non-crystalline InGaZnO₄ formed by cooling at 270 kelvin per picosecond, Zn atom (bonded to 4 O; 3.77 Å from the defect) at an O vacancy (charge 0; the missing O was bonded to 2 In and 1 Ga; nearest metals Ga at 1.1 Å, In at 2.0 Å, In at 3.0 Å, Zn at 3.2 Å and In at 3.6 Å) / DFT-r2SCAN (remark: such values missed their lab check; a learned potential made the glass; includes a lasting rearrangement of the glass) / ⁶⁷Zn quadrupole coupling C_Q (eQV_zz/h) -30.4 MHz / EFG tensor asymmetry 0.57